First-principles data

1. NaNdO2 (I41/amd), (001) surface, 5.3 Å film: HSE06 hybrid DFT IP 4.14 eV
2. KNa₂Se₄V (No. 121), (100)-oriented surface, 7.5 Å thick: r2SCAN meta-GGA calculated lowest direct band-gap energy E_dir 1.469 eV
3. orthorhombic AgCNS (No. 58), silver-site bismuth (Bi_Ag), site fraction 1/8: DFT-LDA (remark: doubtful: it includes the strain energy of another functional's geometry) ΔE_sub 1.57 eV
4. Cu₂SnZr (No. 194), neutral hydrogen in an interstitial position (Hᵢ), cell size N_atoms = 32: r²SCAN+SOC average DOS within approximately ±0.4 eV of the Fermi level 0.337 states/eV per atom